DFT results

With rigid-ion Morse (force field), we obtain for BaCaTi2O6 (P4/mmm) (+3% biaxial strain in the (001) plane) an average volume per atom of 12.5 Å^3/atom.
Calculations on MnVTa$_{2}$ (P2/m, No. 10) (ε$_{biax}$ = +2% in the (001) plane, all other strains zero) with vdW-DF-cx yield a DOS within ~0.2 eV of E$_{F}$ of 0.993 states/eV per atom, a mean Fermi speed of 3.712 10⁵ m/s, an E$_{strain}$ of 17.54 meV atom⁻¹ and an average of the two in-plane principal stresses (tension taken as positive) of 8.820 GPa.
Calculations on a nanosheet of MoTiSeTe$_{3}$ with HSE yield a computed energy band gap of 0.00 eV.
With MACE-MPA-0 (machine-learned potential), we obtain for ScInN2 (P3m1) (remark: without LO-TO splitting) a highest Γ-point phonon frequency of 589 cm^-1.
With PET-OMat-S (machine-learned potential), we obtain for ordered Cd$_{0.2}$Zn$_{0.8}$O (I-4m2, No. 119) an average volume per atom of 13.2 Å^3/atom.
Calculations on NbVZn6 (P4/mmm) (+3% biaxial strain in the (001) plane) with GGA-PBE yield a DOS within ~0.2 eV of E$_{F}$ of 0.473 states/eV per atom, an E$_{strain}$ of 13.24 meV atom⁻¹ and an average of the two in-plane principal stresses (tension taken as positive) of 4.798 GPa.
Calculations on Ge$_{2}$CO$_{2}$ (I-4m2, No. 119) ((001) plane strained biaxially by -0.5%) with SevenNet-l3i5+D3(BJ) (machine-learned potential) (remark: doubtful: it relaxed to a cell whose proportions differ from the given one's by over 8%) yield an E$_{strain}$ of 0.393 meV atom⁻¹ and an average of the two in-plane principal stresses (tension taken as positive) of -0.949 GPa.
Calculations on Ni$_{6}$FeMn (P4/mmm, No. 123) with MS2 yield a magnetic moment of 1.36 μB/atom.